Computed values

We ran a mean-field microkinetic model on RPBE//rev-vdW-DF2 (worse than guessing on published processes) on thermal Rh ALD on Rh(111) (Rh(acac)3 + (CH₃)₃CNH₂) (doses: 10 Pa for 2 s then 100 Pa for 10 s, with 5 s purges, acac: acetylacetonate) (remark: this model missed its lab check; the model has no sink for the precursor's carbon, so any that stays limits growth; no growth of Rh, with solid C favoured; that may be false, as this functional puts deposition too far uphill) and found that its net areal density of Rh atoms added per cycle at 300 °C is 0.00 atoms/nm².